Calculated properties

Al$_3$Pd$_2$Mg$_2$ (space group C2/m)
functional: DFT-r2SCAN
K$_0$: 93 GPa

AlNi$_2$YSr$_2$O$_7$ (space group Ima2)
functional: r²SCAN+U
NN Al–O separation: 1.75 Å
NN Ni–O separation: 1.99 Å
NN Y–O separation: 2.31 Å
NN Sr–O separation: 2.47 Å